Computed values

Compound & Space group & System & Functional & Remark & Result \\
\hline
FeS & P4/nmm & sheet, 5 layers & PBE+D3(BJ) & doubtful & cleavage energy 0.52 J/m2 \\
Fe$_2$CoNi & Pmmm & - & PBEsol & - & mean Fermi velocity 2.857 10⁵ m/s; largest spin moment on one atom 2.467 μB \\
ordered MoS$_{0.5}$Te$_{1.5}$ & Pmc2$_1$ & atomically thin sheet, 2 layers & HSE06@PBE & doubtful & electron affinity 3.32 eV \\
niobium tungsten telluride NbWTe₄ & Cm & sheet, 1 ML & vdW-DF-C09 & doubtful: it includes the strain energy of another functional's geometry & energy of formation -0.06 eV/atom \\
ordered Mg$_{0.5}$Zn$_{0.5}$O & R-3m & (10-10) slab, 4.4 Å film & PBE+D3(BJ) & - & ionization energy 4.12 eV \\
Sc$_2$AlN$_3$ & P-3m1 & (10-10) slab, 8.1 Å film & LDA & - & ionization energy 4.26 eV \\
ZrSnO$_4$ & Pmma & - & r2SCAN & - & volume 20.6 Å³/atom \\
Ge$_3$C & R3m & (11-20) slab, 3.6 Å film & PBE & - & electron affinity 4.10 eV \\